Simulation summary

| Formula | Case | Functional | Remark | Result |
|---|---|---|---|---|
| β-Ga2O3 | molybdenum incorporated on the gallium sublattice, charge +2, spin 1/2, on the Ga site with 6 O at a mean 2.00 Å, about Cs symmetry, nucleus: O with 1 Mo at 1.91 Å and 2 Ga at 1.93 Å, 1.91 Å from the atom with the most spin | HSE | - | Np↑ − Np↓ in the atom's PAW sphere -0.018 electrons |
| atomic fluorine incorporated interstitially just below the Si-terminated (111) facet of NiSi2 | least tightly bound of 3 adsorbed F per cell (5.9 per nm²), incorporated at its most favorable site up to 2.58 Å into the slab, with the others kept on the surface | rev-vdW-DF2 | - | height of F relative to the top atomic plane of the clean surface -2.37 Å; F–Si NN distance 1.77 Å; F–Ni NN distance 2.04 Å; distance from F to its nearest F neighbor in the adlayer 4.71 Å; QTAIM charge of F -0.94 e |
| α-Al2O3 | nitrogen in an interstitial position, total magnetization (μB): 1 for q = 0, 0 for q = -1, metastable minimum for q = -1 | r2SCAN + one-dimensional multiphonon theory with HSE06 coupling | such values missed their lab check badly, and real capture can be far faster | σn(T = 300 K) for direct multiphonon capture of an electron at a defect of charge 0 1.1e-22 cm² |
| N at the bcc W Σ3(110) twist grain boundary | 1 solute atom per 0.85 nm² | RPBE | only its sign in r2SCAN was checked against measurements | Rice-Wang ΔW_sep per solute, most favorable free-surface site on either side of the fracture (< 0 embrittling) -1.79 eV |
| otherwise H-covered Si(110) | band of the bend of SiH bonded to three Si (4 modes per cell) beside the reacting site before the step Si2H6(g) → SiH3* + SiH3* (at two bonded surface atoms (bare Ge and bare Ge)), 1.3 nm² cell | r2SCAN+rVV10 | - | min. harmonic freq. in the band 617 cm^-1; harmonic wave number of the uppermost mode in the band 635 cm^-1 |
| Y2O3(111) (bixbyite, Ia-3, fluorinated surface, 3.1 F/nm²) | reaction Y* + 3 F* + 3 CH3OH(g) → Y vacancy + Y(OCH3)3(g) + 3 HF(g) at a top Y atom (originally bonded to 3 O and 3 F), in-plane supercell area: 1.94 nm2 | HSE06-D3(BJ)//r2SCAN+rVV10 | r2SCAN+rVV10 missed its lab check on which materials etch | overall reaction energy per removed atom 10.20 eV |
| amorphous Ga-Zn-O with Ga:Zn = 1:5 | Zn atom (neighbours O at 1.92, 1.94, 1.95 and 1.98 Å; nearest metal Zn at 2.90 Å; 4.97 Å from the defect) at an O vacancy holding one H (charge 0; as H on metal; the missing O was bonded to 1 Ga and 2 Zn; nearest metals Zn at 1.6 Å, Ga at 1.9 Å, Zn at 1.9 Å, Zn at 3.1 Å and Zn at 3.5 Å) | LAK on r2SCAN geometries | a learned potential made the glass; it may ionize in a larger cell; this form is never the stable one in HSE06 | local s spin magnetization inside the PAW sphere 0.003 electrons; np↑ − np↓ within the atomic PAW sphere 0.004 electrons; nd↑ − nd↓ in the atom's PAW sphere 0.003 electrons |
| 4H-SiC | nitrogen incorporated on the carbon sublattice adjacent to nitrogen in an interstitial position, quasi-cubic (k) C site, total magnetic moment 1 μB for q = +1 and 0 μB for q = 0, metastable configuration for q = 0 | HISS | it has rearranged away from the named sites; the carrier changes its orbital on the way; from an extrapolated curve; such barriers missed their lab check, and real ones can be far lower | classical thermal barrier for hole capture from the 1D configuration-coordinate model, starting charge state 0 0.01 eV |